First-principles data

formula  case  functional  remark  result
Si2H6(ads) → 2 SiH3(ads) on Ru(0001) with 11.8 preadsorbed F atoms per nm²  in-plane cell area 1.02 nm²  RPBE//rev-vdW-DF2  not checked against measurements; it may split as it lands; an adsorbed state may be short-lived  energy of reaction with all species adsorbed separately -0.29 eV
bare Co(0001)  reaction Co(C5H5)(CO)* → Co(C5H5)* + CO* (further dissociation; following CoCp(CO)2 → Co(C5H5)(CO)* + CO*; the grafted Co is bonded to four Co of the surface), 0.84 nm² cell  r2SCAN+rVV10  not checked against measurements  E_rxn 0.02 eV; ΔE_rxn, product at the best site found -0.04 eV
reaction Ta((CH3)3CN)(HN(CH3)2)(N(CH3)2)2N* → Ta((CH3)3CN)(N(CH3)2)2N* + HN(CH3)2* on N-terminated ε-TaN(10-11)  -  RPBE//rev-vdW-DF2  this method puts whole depositions too far uphill  energy of reaction with all species adsorbed separately -1.81 eV
reaction Al(CH3CH(CH2)CH3)2(iPr-amd)* → Al(CH3CH(CH2)CH3)2* + iPr-amd* on Al-terminated NiAl(100)  iPr-amd: N,N'-diisopropylacetamidinate  optB88-vdW//rev-vdW-DF2  this method puts whole depositions too far uphill  energy of reaction with all species adsorbed separately -0.84 eV